Task: estimate the DFT-r2SCAN result for CuAu$_{4}$ in R$\bar{3}$m.
Answer: net magnetic moment μ 0.0 Bohr magnetons per atom

Q: What does r2SCAN+rVV10 give for rubidium aluminate (RbAlO$_{2}$) in Fd$\bar{3}$m?
A: The net magnetic moment μ is 0.0 Bohr magnetons per atom.